First-principles data

AlGa3In2As5P in P1, triclinic was studied in PBE, where its ΔE_mix vs. C2 In2Ga3AlAs6 and C2 In2Ga3AlP6 equals 2.863 meV/atom.